DFT results

| formula | space group | case | functional | remark | enthalpy of formation [eV per atom] |
|---|---|---|---|---|---|
| Pd<sub>4</sub>Ti<sub>4</sub>Zn | I4/mmm, #139 | - | PET-OMat-S (machine-learned potential) | - | -0.48 |
| FrICl₂ | R3̄m | - | LAK | doubtful: it includes the strain energy of another functional's geometry | -1.40 |
| Ir<sub>3</sub>W | Pm-3m, #221 | - | HSE06 | doubtful: it includes the strain energy of another functional's geometry | -0.34 |
| zinc metagermanate (ZnGeO<sub>3</sub>) | Ibam, #72 | - | PBEsol | - | -1.61 |
| TiRh5Ga4 | P4/mmm | - | PBEsol | - | -0.73 |
| AsN<sub>3</sub>O<sub>2</sub>Si<sub>4</sub> | P1, #1 | - | SevenNet-0 (machine-learned potential) | - | -1.15 |
| Ag<sub>4</sub>Si | P-42<sub>1</sub>c, #114 | - | HSE06 | doubtful: it includes the strain energy of another functional's geometry | 0.11 |
| CrSe<sub>6</sub>Ta<sub>2</sub> | C2/m, #12 | 2D sheet, 1-layer-thick film | r²SCAN+rVV10 | doubtful: it includes the strain energy of another functional's geometry | -0.78 |
| copper chromium disulfide (CuCrS<sub>2</sub>) | R3m, #160 | - | PBEsol | - | -0.55 |
| ordered Ta<sub>0.25</sub>Nb<sub>0.75</sub>N | Pmm2, #25 | - | SevenNet-0 (machine-learned potential) | - | -1.02 |
| Y2SnN | R-3m | - | PBEsol | - | -1.31 |
| AgGa<sub>2</sub>Pt | Pmc2<sub>1</sub>, #26 | - | optB86b-vdW | doubtful: it includes the strain energy of another functional's geometry | -0.33 |